{"formula": "Y4Cu4Se3STe4", "sg": "Pm", "xc": "PET-MAD-S 1.6 (machine-learned potential)", "remark": "without LO-TO splitting", "highest-frequency Γ mode without LO–TO splitting [cm⁻¹]": 269}
{"formula": "rhombohedral Sc2Al2GaN5", "sg": "R-3m", "xc": "PBEsol0", "calculated energy gap [eV]": 3.09}